Simulation summary

tetragonal Ag2 Cl4 Cu1 Li1 (I-42m, No. 121) by WC (remark: doubtful: it includes the strain energy of another functional's geometry) → energy of mixing from LiAg3Cl4 and LiCu3Cl4 in the I-42m structure 4.025 meV/atom